Calculated properties

1. low-density amorphous structure of InGaZnO<sub>4</sub> at 5.24 grams per cubic centimetre, O atom (bonded to 1 In, 1 Ga and 1 Zn; to 2 In and 1 Ga without the defect; 2.85 Å from the defect) at interstitial H (charge -1; as a hydroxyl; nearest metals Zn at 2.6 Å, In at 2.7 Å, In at 2.7 Å, Ga at 3.0 Å and Ga at 3.3 Å): LAK on r2SCAN geometries (remark: such values missed their lab check; a learned potential made the glass; metals trap two of the electrons, and in HSE06 such forms are almost never as stable as charge +1; includes a lasting rearrangement of the glass; the sign means little, as η is near 1) nuclear quadrupole coupling constant C_Q of ¹⁷O 3.77 MHz